Simulation summary

HSE06 hybrid DFT run on monoclinic hafnia [P2_1/c], (Ca_Hf–Al_Hf) defect complex (remark: the host may rearrange around Al_Hf–Ca_Hf(0)) finished: net spin moment (charge 0) = 1 μB
HSE06 hybrid DFT run on indium phosphide, (V_P–Cd_In) defect complex finished: transition level above valence band (+2/0) = 0.52 eV, transition level below conduction band (+2/0) = 0.83 eV
r2SCAN+rVV10 with HSE06 band edges run on rhombohedral Mg4TeSe3 [R3m], Te_Se, 3a site at x = 0, y = 0, z = 0.55, growth conditions giving the lowest defect formation energy finished: formation energy with Fermi level at valence band top (charge 0) = -0.04 eV
r2SCAN with HSE06 band edges run on ZnAlON [Pmc21], In on Zn's site, in equilibrium with the phases into which the crystal would decompose finished: formation energy with Fermi level at valence band top (charge +1) = -1.26 eV, formation energy with Fermi level at valence band top (charge 0) = 2.14 eV
r2SCAN meta-GGA run on NaCl-type scandium monosulfide(1 1 0) slab, terminated by half a plane of ScS, with ScS beneath finished: tensile surface stress averaged over directions = 1.3 N/m
r2SCAN with HSE06 band edges run on trigonal BiSnSbO6 [P312], Nb_Sn (remark: further charges may be stable) finished: emission width at 300 K (hole capture at charge 0) = 0.59 eV
r2SCAN meta-GGA run on monoclinic Ti2FeSi2(0 0 1) slab [C2/m], Ti-terminated, with Si beneath finished: surface energy = 2.25 J/m2
r2SCAN meta-GGA run on monoclinic Ca5Si2N6(1 1 -1) slab [C2/m], terminated by Ca (out of CaN), with N (out of CaN) and Si beneath finished: empty surface states below conduction bottom = 1.17 eV, tensile surface stress averaged over directions = 0.5 N/m